HSE06 gives MgLi2SnS4 (I-42m) a formation energy of -1.15 eV per atom.

HSE06 predicts that tetragonal AlCu<sub>2</sub>Nb (P4/mmm, #123) has a density of states within about 0.2 eV of the Fermi level of 0.441 states/eV per atom, a mean Fermi velocity of 6.362 10⁵ m/s, a shear modulus (Hill average) of 69.35 GPa, a Young's modulus (Hill average) of 179.8 GPa, an elastic constant C11 of 209.1 GPa and an elastic constant C12 of 119.6 GPa.

GGA-PBEsol predicts that tetragonal Ir<sub>2</sub>FeMo (P4/mmm, #123) (uniaxial strain ∥ [001]: +2.4%) has a density of states within about 0.2 eV of the Fermi level of 0.741 states/eV per atom, a mean Fermi velocity of 4.064 10⁵ m/s, an energy relative to the unstrained cell of 9.924 meV/atom and a uniaxial stress, positive in tension of 9.896 GPa.

r²SCAN predicts that orthorhombic FeSr<sub>2</sub>BaO<sub>5</sub> (Immm, #71) (FM state) has a density of states within about 0.2 eV of the Fermi level of 0.284 states/eV per atom and a spin polarisation near the Fermi level of -76.88 %.

HSE06 gives orthorhombic Al<sub>2</sub>AsSb (Aem2, #39) (keeping the Ga<sub>2</sub>AsSb lattice) a calculated smallest direct gap of 1.660 eV.

GGA-PBEsol gives ScSn2TaO6 (Fm-3m) a volume of 13.2 Å³ per atom.

SevenNet-l3i5 (machine-learned potential) gives InGaMgO4 (R3m) an elastic constant C44 of 61.65 GPa, a Poisson's ratio (Hill average) of 0.327, a longitudinal speed of sound in a polycrystal of 6.371 km/s, a transverse speed of sound in a polycrystal of 3.228 km/s and an elastic Debye temperature of 469.6 K.

LAK gives trigonal Mn<sub>2</sub>PbF<sub>6</sub> (P-31m, #162) (FM state) a net magnetic moment of 1.11 μB per atom.

GGA-PBEsol predicts that tetragonal Zn<sub>4</sub>Pd<sub>3</sub>Mn (P4/mmm, #123) (biaxial ε<sub>∥</sub> = +1%, (001) plane) has a net magnetic moment of 0.36 μB per atom.

BEEF-vdW gives tetragonal In<sub>3</sub>GaAs<sub>3</sub>Bi (P4/mmm, #123) a volume of 26.2 Å³ per atom.

PET-OMAD-S (machine-learned potential) gives trigonal WNb<sub>5</sub>C<sub>3</sub>N<sub>3</sub> (P3m1, #156) a shear modulus (Hill average) of 168.2 GPa, a Young's modulus (Hill average) of 423.8 GPa, an elastic constant C11 of 501.7 GPa, an elastic constant C12 of 169.6 GPa, an elastic constant C13 of 164.9 GPa and an elastic constant C33 of 663.9 GPa.

mBEEF gives IrNTe (P21/c) a mean electron effective mass of 0.62 electron masses.

r²SCAN gives CaPtSi3 (Cmmm) a volume of 18.4 Å³ per atom.

rev-vdW-DF2 gives InGa3Te2Se2 (Cm) (-3% uniaxial strain along [010]) a volume of 28.7 Å³ per atom.

SevenNet-0 (machine-learned potential) gives Ti5Fe4Ir (P4/mmm) an elastic constant C44 of 9.07 GPa, a Poisson's ratio (Hill average) of 0.440, a longitudinal speed of sound in a polycrystal of 5.120 km/s, a transverse speed of sound in a polycrystal of 1.674 km/s and an elastic Debye temperature of 239.0 K.

HSE06 gives hexagonal GaInS<sub>3</sub> (P6<sub>1</sub>, #169) (at 4.5 gigapascals) a change in volume of -10.69 %.

HSE06 predicts that tetragonal Pd<sub>2</sub>PtLi (P4/mmm, #123) has a calculated band gap of 0.00 eV.

MACE-MPA-0 (machine-learned potential) gives orthorhombic CdZr<sub>2</sub>N (Cmcm, #63) a bulk modulus of 124 GPa.

LDA gives orthorhombic Sb<sub>4</sub>SeTe<sub>5</sub> (Imm2, #44) (at 3 gigapascals) a density of states within about 0.2 eV of the Fermi level of 0.622 states/eV per atom.

BEEF-vdW predicts that tetragonal Al<sub>2</sub>GaCr (I4/mmm, #139) has a density of states within about 0.4 eV of the Fermi level of 0.365 states/eV per atom and a largest spin moment on one atom of 1.790 μB.

GGA-PBEsol predicts that orthorhombic Al<sub>3</sub>CoNb<sub>2</sub> (Cmmm, #65) has a volume of 14.9 Å³ per atom.

TM gives tetragonal CuZrMg<sub>2</sub> (I4/mmm, #139) (remark: doubtful: it includes the strain energy of another functional's geometry) a formation energy of -0.06 eV per atom.

GGA-PBEsol predicts that Zn2Fe3Ge (R-3m) (spins up-up-down) has a density of states within about 0.2 eV of the Fermi level of 1.290 states/eV per atom, a spin polarisation near the Fermi level of -24.68 %, a largest spin moment on one atom of 1.656 μB and an energy relative to the parallel start of 205.6 meV per Fe atom.

r²SCAN predicts that cubic SnMg<sub>6</sub>SiNF (F-43m, #216) (uniaxial strain ∥ [111]: -0.8%) has an energy relative to the unstrained cell of 0.386 meV/atom and a uniaxial stress, positive in tension of -0.952 GPa.